| formula | symmetry | case | functional | spread in axial thermal expansivity (largest minus smallest) from 300 to 1600 K, by molecular dynamics with a foundation-model potential [10⁻⁶/K] |
|---|---|---|---|---|
| TaGe | P2$_{1}$3, #198 | temperature: 1600 | PET-MAD | 0.0 |
| L12 ZrPt$_{3}$ | - | temperature: 1600 | PET-MAD | 0.0 |
| Zr$_{3}$NbC$_{4}$ | R-3m, #166 | temperature: 1600 | PET-MAD | 0.2 |
| MnP-type IrSi | Pnma | temperature: 1600 | PET-MAD | 3.8 |
| Hf$_{5}$Al$_{2}$C$_{3}$ | R-3m, #166 | temperature: 1600 | PET-MAD | 3.0 |
| TiMn$_{2}$Al$_{5}$ | I4/mmm, #139 | temperature: 1600 | PET-OMat | 3.0 |
| Ti$_{4}$BN$_{2}$ | Cmcm, #63 | temperature: 1600 | PET-MAD | 2.7 |
| La2Pt4B | P21/m | temperature: 1600 | PET-MAD | 8.5 |
| Sc4C3 | I-43d | temperature: 1600 | PET-MAD | 0.0 |